First-principles data

Mg5Rh4Pt (space group P4/mmm), zinc incorporated on the platinum sublattice, 1 of 4 replaced by r²SCAN -> density of electronic states g(E) within roughly 0.4 eV on either side of the Fermi level 0.472 states/eV per atom
Ni4ZnO5, (001) film, about 7 Å thick ({110} on the underlying cubic axes), with Fe for the outermost Ni by GGA-PBEsol -> density of electronic states g(E) within roughly 0.2 eV on either side of the Fermi level 0.507 states/eV per atom, spin polarisation of the electronic states near the Fermi level -50.65 %, maximum local spin moment 3.368 μ_B
W2CoNi2Si4 (space group Imm2) by optB88-vdW -> density of electronic states g(E) within roughly 0.4 eV on either side of the Fermi level 0.515 states/eV per atom
Si3Ge2Sn(100) (space group I-4m2), film thickness: 4.0 Å, termination: H by HSE -> E_vac − E_VBM 5.0 eV
InSb2Se(010) (space group P-1), 13.9 Å slab by MS-PBEl (remark: doubtful: it includes the strain energy of another functional's geometry) -> surface energy γ 0.0 J m⁻²
ZrFe10Si2 (space group C2/m), tin incorporated on the silicon sublattice, 1 of 4 replaced by r²SCAN -> density of electronic states g(E) within roughly 0.4 eV on either side of the Fermi level 0.552 states/eV per atom, spin polarisation of the electronic states near the Fermi level -23.58 %, cell spin magnetic moment 47.9 μ_B, maximum local spin moment 2.899 μ_B
NbRuP(001) (space group Pnma), 10.7 Å slab by LDA -> work function φ 4.0 eV
La2BiTe (space group I41/amd), neutral antisite bismuth on the tellurium sublattice, supercell size: 32 atoms by GGA-PBEsol -> density of electronic states g(E) within roughly 0.4 eV on either side of the Fermi level 0.461 states/eV per atom
Sn5Ge4Si (space group Cm), Sb substituting for Sn (site 5 of 5), 6.67% Sb by r²SCAN -> a-axis lattice constant 14.28 angstrom, lattice constant b 4.336 angstrom, c 10.59 angstrom, average of the 4 shortest interatomic distances from the doping site 2.715 angstrom, per-atom volume change ΔV/V_0 1.096 %
GaS (space group R-3m), lithium incorporated on the sulfur sublattice, 1 of 14 replaced by rev-vdW-DF2 (remark: doubtful: the moment doesn't fit the electron count, so bands are partly filled on this k-mesh) -> cell spin magnetic moment 0.777 μ_B, maximum local spin moment 0.071 μ_B
Hf2Ni4ZnAl (space group P-3m1) by PET-OMat-S (machine-learned potential) -> VRH shear modulus G 61.36 GPa, Young's modulus (Voigt–Reuss–Hill average) 162.6 GPa, stiffness matrix element C11 243.4 GPa, stiffness matrix element C12 122.1 GPa, stiffness matrix element C13 104.3 GPa, stiffness matrix element C33 242.2 GPa
Sn4GeS4Se6 (space group Cm) by HSE06+D3(BJ) -> computed smallest valence-to-conduction band gap at the same k-point 1.106 eV, hole effective mass m_h* harmonically averaged over directions 0.480 m_e
Ag6AsPO8 (space group R3) by r²SCAN -> formation enthalpy -1.0 eV per atom
MgPdGa (space group Pnma), (100) surface, 11.6 Å film by GGA-PBEsol -> density of electronic states g(E) within roughly 0.2 eV on either side of the Fermi level 0.414 states/eV per atom
wurtzite-stannite Cu2HgSiS4, arsenic incorporated on the silicon sublattice, 1 of 4 replaced by r2SCAN+rVV10 (remark: doubtful: it includes the strain energy of another functional's geometry) -> substitution energy 2.8 eV
BaCuSeF(100) (space group P4/nmm), 6.2 Å slab by HSE -> computed smallest valence-to-conduction band gap at the same k-point 2.252 eV; vs observed: BaCuSeF (P4/nmm): band gap = 3.0 eV (298 K, bulk sample, undoped)
tetragonal GeS2 (space group I-42d) by r2SCAN-L -> formation enthalpy -0.4 eV per atom; vs observed: GeS2 (phase not stated): formation enthalpy = -125.4 kJ/mol (298 K)
Pt3Pd13 (space group Amm2), zinc incorporated on the palladium sublattice (site 2 of 7), 1 of 26 replaced by r²SCAN -> a-axis lattice constant 7.831 angstrom, lattice constant b 7.798 angstrom, c 7.817 angstrom, average of the 12 shortest interatomic distances from the doping site 2.730 angstrom, per-atom volume change ΔV/V_0 -0.349 %
YCu2Ga2(100) (space group P4/nmm), 6.1 Å slab by GGA-PBEsol -> surface energy γ 1.5 J m⁻²
KNbO3 (space group Pm), Hf substituting for K, 1 in 6 by r2SCAN+D3(BJ)-ATM (remark: doubtful: the moment doesn't fit the electron count, so bands are partly filled on this k-mesh) -> cell spin magnetic moment 0.672 μ_B, maximum local spin moment 0.071 μ_B
Ti3AlO (space group Cmcm) by SevenNet-l3i5 (machine-learned potential) -> lowest optical phonon frequency at Γ (imaginary shown as negative) 105.1 cm^-1
BeCdHg2Te4 (space group I-4) by GGA-PBEsol -> speed of sound (longitudinal, polycrystalline) 3.176 km/s, polycrystalline transverse sound velocity 1.623 km/s, Debye temperature derived from elastic moduli 172.7 K
AgInTe2(11-20) (space group P3m1), 4.6 Å slab by GGA-PBEsol -> CBM depth below vacuum 3.7 eV
ordered Cs1.5Rb0.5PdH4 (space group P-4) by mBEEF -> mixing energy relative to Cs2PdH4 and Rb2PdH4 in the P42/mnm structure 2.926 meV atom⁻¹
In4Se3S, As substituting for Se (site 3 of 3) in a sheet, 1 in 12 by r²SCAN (remark: doubtful) -> CBM depth below vacuum 5.5 eV
Zr4NbZn3 (space group P4/mmm), sodium incorporated on the zirconium sublattice (next to 4 Nb, 4 Zn and 6 Zr), 25% Na doping by PBEsol+DMFT -> highest long-lived on-site d-electron moment in the paramagnetic (PM) phase 0.176 μ_B, maximum short-time (τ = 0) d-shell moment 1.816 μ_B
ordered Hf0.25Zr0.25Ti0.5S2, ultrathin sheet by r²SCAN -> E_vac − E_VBM 6.5 eV
Mg2Ni10AsP3 (space group C2) by GGA-PBEsol -> density of electronic states g(E) within roughly 0.4 eV on either side of the Fermi level 0.573 states/eV per atom, maximum zone-centre phonon frequency ω_max of the modelled cell 454.7 cm^-1, mixing energy relative to MgNi5P2 and MgNi5As2 in the Immm structure 3.457 meV atom⁻¹
CoPS (space group Pmn21) by GGA-PBEsol (remark: without LO-TO splitting) -> ω_max(Γ) 464 cm^-1
Y6GaSn2 (space group P-62m) by r2SCAN+SOC -> computed band gap 0.0 eV
ilmenite-type LiNbO3, barium incorporated on the niobium sublattice, 1 of 8 replaced by SevenNet-l3i5+D3(BJ) (machine-learned potential) -> substitution energy 6.8 eV
CrNbCN(11-20) (space group R3m), 7.6 Å slab by GGA-PBEsol -> work function φ 4.1 eV